First-principles data

Calculations on P substituting for N (site 2 of 5) in Zr5Ti3N8 [P4/mmm] (12.5% P) with r²SCAN yield a density of states within about 0.4 eV of the Fermi level of 0.414 states/eV per atom. Calculations on a Zn-on-Mg substitution (site 1 of 2) in Mg2WMoO6 (magnesium tungsten molybdenum oxide) [R3, #146] (1 out of 8) with GGA-PBEsol yield a density of states within about 0.4 eV of the Fermi level of 0.400 states/eV per atom, a spin polarisation near the Fermi level of -27.57 %, a net spin moment of the cell of 7.969 μB and a largest spin moment on one atom of 1.318 μB. With GGA-PBEsol, we obtain for a neutral Se-on-As antisite in FrAsSe3 [P21, #4] (supercell size: 30 atoms) a net spin moment of the cell of 0.999 μB and a largest spin moment on one atom of 0.203 μB. With r²SCAN, we obtain for NbCr6Sn3Ge3 [P3m1] a formation energy of 0.3 eV per atom.